Computed values

gas-phase abstraction pathway from Zn(C2H5)2 + CH3 to Zn(CH3CH)(C2H5) + CH4 | r²SCAN-D4//ωB97X-D3(BJ) (remark: the same calculation in ωB97M-V missed its lab check on activation energies) | doublet TS enthalpy relative to isolated reactants (T = 298 K): 25.4 kJ/mol
low quartz (silicon dioxide), germanium replacing silicon adjacent to carbon replacing oxygen, charge 0, spin 1, about C1 symmetry, nucleus: O with 1 Si at 1.61 Å and 1 Ge at 1.74 Å, 2.96 Å from the atom with the most spin | HSE | oxygen-17 hyperfine interaction tensor eigenvalue closest to zero: -5.13 MHz | ¹⁷O HFC principal value A_ii (second largest in magnitude): -5.76 MHz | largest-magnitude principal value of the ¹⁷O hyperfine tensor: -13.3 MHz | core-polarization contribution to the ¹⁷O isotropic hyperfine coupling constant: 2.06 MHz
O at an interstitial site in amorphous In-Ga-Zn oxide (In:Ga:Zn = 1:1:2 at. ratio), at a site where it rests at charge 0 as a peroxide ion, with O bonded to Ga at 2.13 Å, Zn at 2.16 Å, In at 2.22 Å, and O bonded to Ga at 1.91 Å, Zn at 2.10 Å, Zn at 2.11 Å | r²SCAN (remark: a learned potential made the glass; not checked against measurements, and a related check on crystals missed; a single hole may be bound too weakly; one site in one model; includes a lasting rearrangement of the glass) | E_CBM - E(-/2-): 0.73 eV | E(-/2-) - E_VBM: 0.55 eV
Sn3AuBa (space group I4mm, tetragonal), r2SCAN structure | r²SCAN+SOC + Boltzmann transport with a constant mean free path (remark: the same calculation in r2SCAN missed its lab check; so anisotropic that a polycrystal's value can lie far from the mean) | apparent carrier concentration from the magnitude of the mean Hall coefficient at 295 K: 0.495 ×10²² cm⁻³ | 295 K Hall mobility per nm of MFP: 4.72 cm²/(V s)
gas-phase ion-pair formation e⁻ + GaMe(NH2)2 → Ga(NH2)2⁺ + CH3⁻ + e⁻ | PBE0-D3(BJ)//ωB97X-D3(BJ) (remark: not checked against measurements) | minimum energy thermochemically required for the reaction at 0 K: 9.95 eV
gaseous AlF2I⁺, doublet, cation of: difluoroiodoaluminium | ωB97X-D3(BJ) | harmonic frequency ω_1 (of 6 modes, lowest first): 88 cm^-1 | harmonic frequency ω_2 (of 6 modes, lowest first): 156 cm^-1 | harmonic frequency ω_3 (of 6 modes, lowest first): 206 cm^-1 | harmonic frequency ω_4 (of 6 modes, lowest first): 323 cm^-1 | harmonic frequency ω_5 (of 6 modes, lowest first): 779 cm^-1 | harmonic frequency ω_6 (of 6 modes, lowest first): 1065 cm^-1
clean stepped Si(001)-2×1 with rebonded SB steps, reaction GeCl2(g) → GeCl2* (addition to dangling bonds; the Ge atom bridges the two sites) at the two atoms of the upper terrace's last dimer (bare Si and bare Si), 4.73 nm² cell | r²SCAN+rVV10 (remark: not checked against measurements; other bonds change too; the steps were kept buckled, though a level form with spins is lower in some methods) | E_rxn (product vs. separated reactants): -1.75 eV
amorphous Ga2O3, Ga atom (neighbours O at 1.86, 1.88 and 1.89 Å; nearest metal Ga at 2.92 Å; 1.85 Å from the defect) with the most spin in its sphere at an O vacancy (charge +1; the missing O was bonded to 3 Ga; nearest metals Ga at 1.8 Å, Ga at 1.8 Å, Ga at 1.9 Å, Ga at 3.4 Å and Ga at 3.5 Å) | LAK on r²SCAN geometries (remark: a learned potential made the glass; this form is never the stable one in HSE06) | s-channel spin population in the atom's projector augmented-wave sphere: 0.132 electrons | p contribution to the atom's net spin in its projector augmented-wave (PAW) sphere: 0.118 electrons | net spin of d character in the atom's projector augmented-wave sphere: 0.005 electrons
(0001)-oriented α-Al2O3 with its surface hydroxylated to 15.3 bridging OH per nm², Mo atom (in Cl4Mo; bonded to 4 Cl, and to O of the surface) of the adsorbed product of the step O-H* + MoCl5 → O-MoCl4* + HCl, coverage 0.73 per nm² | r²SCAN on r²SCAN+rVV10 geometries (remark: the product may have lower forms; less sure, as electrons probably drifted into a level that the hole pulls down) | Q_Bader of Mo (final state, incl. core-hole charge): 1.88 e | spin moment on the molybdenum atom in the core-hole final state: 0.83 μB | gain in QTAIM electron population of the adsorbate due to the core hole (exaggerates the charge transfer): 0.46
pristine (111) facet of Au, ordered monolayer of the alkyne C10H18 (R-C≡CH → RCC* + ½ H2, R = octyl) | optB88-vdW on rev-vdW-DF2 geometries (remark: this kind of calculation missed its lab check; without the herringbone reconstruction) | surface coverage that minimizes the energy per molecule (out of 3.92, 4.58 and 5.49): 4.58 molecules/nm²
SiO2/Si(111) stack (structure 2), Si atom (bonded to 3 O at 1.62 to 1.64 Å and 1 Si at 2.31 Å; 1.3 Å into the amorphous SiO2 from the interface) in a stack | HSE (remark: one small model of the interface) | ground-state Si partial charge from intrinsic atomic orbitals: 1.47 e
reaction [Ru(H2O)6]³⁺ + HPO4²⁻ ⇌ [Ru(HPO4)(H2O)5]⁺ + H2O in aqueous solution, ligand, in any protonation state: phosphate | PBE0-D3(BJ)/SMD//B3LYP-D4 with 12 explicit outer waters (remark: the same calculation in ωB97M-V/SMD missed its lab check; the method's mean absolute error on like measurements is 2.2 log units) | base-10 logarithm of the binding constant K at 25 °C: 9.1
a (100) superlattice of rutile TiO2 and SnO2, 1 and 1 cation planes in turn, stress-free | GGA-PBEsol (remark: not checked against measurements) | E_form from 0.5 rutile-type TiO2 + 0.5 rutile-type SnO2: 52.7 meV per formula unit
dissociation of adsorbed CH3Cl into adsorbed CH3 and Cl on the Al/Ir-terminated IrAl(110) surface | RPBE//rev-vdW-DF2 | E_TS − E(gas-phase reactant): 1.07 eV
V_O defect in the interface region of a-HfO2 on a-InGa3Zn2O8, 1.0 Å into the amorphous HfO2 from interface 1, at a site bonded to 3 Hf | HSE (remark: one site in one model; one charge is only metastable; includes a wider rearrangement of the stack; a lower structure may be missing; this method missed its lab check; includes rebonding) | vertical defect level above the valence band edge of amorphous InGa3Zn2O8, charge state +1 to +2: 2.30 eV | relaxation energy after the vertical transition from charge +1 to +2: 2.90 eV | configuration coordinate displacement ΔQ for the +2/+1 transition: 36.6 amu^½ Å
amorphous In-Ga-Zn oxide (In:Ga:Zn = 3:1:2), Zn atom (bonded to 4 O at 1.89 to 2.16 Å), defect-free, quenched sample 7 | HSE06 on r²SCAN geometries (remark: such values missed their lab check; a learned potential made the glass; the sign means little, as η is near 1) | C_Q(⁶⁷Zn): -30.7 MHz
monoclinic HfO2 of space group P21/c doped with La at a 6.25% cation-site fraction and F at a 3.12% anion-site fraction, stress-free, one quasi-random Hf30La2O62F2 cell | r²SCAN+rVV10 (remark: not checked against measurements) | total energy relative to the ferroelectric orthorhombic phase (Pca21): -23.8 meV per formula unit
clean (111) surface of copper, reaction Ta(NMe2)5 → C10H29N5Ta* + H* (by C-H scission; Ta(NMe2)5 = pentakis(dimethylamido)tantalum) at a full inhibitor layer of butanethiol (bound by BuSH → C4H9S* + ½ H2; 6.1 per nm²), less one molecule per cell,, 1.48 nm² cell, gas at 10 Pa | transition-state theory on rev-vdW-DF2//r²SCAN+rVV10 (remark: not checked against measurements; a surface atom is drawn up, over an unknown barrier; from a constrained structure, not a true saddle; with estimated vibrations) | decadic logarithm of the rate coefficient in s⁻¹ for reaction out of the adsorbed state at 250 °C: -17.1
La2B3Cl (space group P-6m2, hexagonal), r2SCAN structure | r²SCAN | average Fermi velocity: 2.44 ×10⁵ m/s
AlCl3 adsorbed on diamond(100)-(2×1), with one H on each dimer atom, coverage 0.99 per nm², intact | ωB97M-V//r²SCAN+rVV10 (remark: not checked against measurements; counts from the monomer, though the vapour can be largely dimers) | adsorption energy E_ads (negative = exothermic): -0.53 eV
bare Ru(0001), surface Ru atom (bonded to 2 H and 9 Ru; level with the adsorbate-free surface's top heavy atom) beside the adsorbed product of the step SiH2* → SiH* + H* (earlier: SiH4 dissociates at its bond to H, then the fragment gives H to the face), coverage 0.99 per nm² | RPBE ΔSCF on r²SCAN+rVV10 geometries (remark: its lab check passed, but had no case like this; one H had left the Si atom beforehand, which the equation doesn't show; the product may have lower forms) | E_B(Ru 3d5/2) (E_F = 0, calibrated to one experimental line): 279.74 eV | Ru 3d5/2 binding energy shift relative to the substrate peak: -0.25 eV
an extra Ta atom in amorphous TaB2, relaxed from the largest voids, mean over sites | PBEsol on r²SCAN geometries (remark: the same calculation in r2SCAN missed its lab check; a learned potential made the glass; single hops understate the barrier to diffusion) | single-hop diffusion barrier, easiest hop: 3.15 eV | transition-state solution energy for the easiest hop, relative to bulk tantalum: 2.86 eV
GaN (gallium(III) nitride), nitrogen-site vacancy, charge 0, spin 1/2, about Cs symmetry, nucleus: N with 4 Ga at 1.94 to 1.95 Å, 1.95 Å from the atom with the most spin | DD-PBE0 on HSE06 geometries | ¹⁴N isotropic hyperfine coupling constant: 30.6 MHz | axial part b of the ¹⁴N hyperfine interaction (A∥ = a_iso + 2b): 2.92 MHz | ¹⁴N nuclear quadrupole coupling constant: 0.17 MHz | ∫(ρ↑ − ρ↓) dV over the atom's Voronoi cell: 0.067 electrons
Ti(CH3CH(CH3)O)2N adsorbed on N/Ti-terminated TiN(100) | rev-vdW-DF2 | shortest Ti–N bond length between adsorbate and surface: 1.95 Å | shortest Ti-Ti bond length at the adsorbate/surface interface: 2.72 Å | shortest O–Ti bond length between adsorbate and surface: 2.16 Å | shortest N–Ti bond length between adsorbate and surface: 1.88 Å | C-C bond length of the adsorbed species: 1.52 Å | titanium–oxygen bond length in the adsorbate: 1.99 Å
Bi on Sn's site in free-standing monolayer 1T-SnSe2 | r²SCAN+rVV10 (remark: a lower bound, as the guest's own compounds aren't counted; not checked against measurements) | E_f(q = 0), Sn-rich, μ_Bi = μ(solid Bi): 1.10 eV | E_f(q = 0), Se-rich, μ_Bi = μ(solid Bi): -0.01 eV
InGaZnO4 (space group P2/m), Hf on In's site next to interstitial O, Ga and Zn ordered in rows, charge +2, spin 1/2, on the In site with 6 O at a mean 2.19 Å, about Cs symmetry, nucleus: O with 1 Zn at 2.00 Å and 3 In at 2.14 to 2.18 Å, 3.95 Å from the atom with the most spin, mean of 2 alike | r²SCAN on HSE06 geometries (remark: in a test radical the isotropic part was over 25% off the all-electron value) | a_iso(¹⁷O): -3.97 MHz | oxygen-17 anisotropic hyperfine constant b, defined by A∥ = a + 2b: -4.57 MHz
*CHNH2 → *CHNH + *H on CoSi2(111) (Si-terminated) | RPBE//rev-vdW-DF2 | barrier height from the adsorbed reactant to the transition state: 0.85 eV
the gas-phase dissociative ionization e⁻ + CuF(vtms) → Cu(vtms) + F⁺ + 2 e⁻, vtms: vinyltrimethylsilane | r²SCAN-D4//ωB97X-D3(BJ) (remark: not checked against measurements) | minimum energy thermochemically required for the reaction at 0 K: 23.45 eV
AlN (aluminum nitride), interstitial carbon atom, charge +4, atom: N with 1 C at 1.38 Å and 3 Al at 1.96 to 2.09 Å, 1.4 Å from the defect | PBEsol ΔSCF on r²SCAN geometries (remark: such values missed their lab check) | binding-energy shift of the N 1s photoemission peak from its position in the defect-free material: 4.01 eV
gaseous CH3CHCH2CH2CH3 | ωB97M-V//ωB97X-D3(BJ) (remark: not checked against measurements) | adiabatic ionization energy: 6.96 eV
HF adsorbate on PtSi(011) with Si termination, indexed with axes b < a < c | detailed balance with unit sticking on r²SCAN+rVV10//rev-vdW-DF2 (remark: the same calculation in rev-vdW-DF2 missed its lab check on binding energies) | common logarithm of the desorption rate coefficient k_des in s⁻¹ at 200 °C: 11.4 | common logarithm of the desorption rate coefficient k_des in s⁻¹ at 300 °C: 11.7 | common logarithm of the desorption rate coefficient k_des in s⁻¹ at 400 °C: 11.9
a-Si3N4 surface bearing 4.3 NH2 groups and 4.3 NH groups per nm², reaction N-H* + Hf(MeCp)2Me(OMe) → N-Hf(MeCp)2(OMe)* + CH4 (Hf(MeCp)2Me(OMe) = methoxo(methyl)bis(methylcyclopentadienyl)hafnium) at a full inhibitor layer of acetic acid (bound by AcOH + NH2* → C2H3O2* + NH3; 4.3 per nm²), less one molecule per cell,, 1.16 nm² cell, gas at 10 Pa | transition-state theory on ωB97M-V//r²SCAN+rVV10 (remark: not checked against measurements; a spectator ligand has slipped on or left its metal; its edge-sharing tetrahedra may be unusually reactive; one patch of a glass that a learned potential made; the slab has a lower form; with estimated vibrations) | log10 of the site-normalised net rate (s⁻¹) at 150 °C, parallel reactions not considered: -17.2 | log10 of the site-normalised net rate (s⁻¹) at 250 °C, parallel reactions not considered: -14.8 | log10 of the site-normalised net rate (s⁻¹) at 350 °C, parallel reactions not considered: -13.2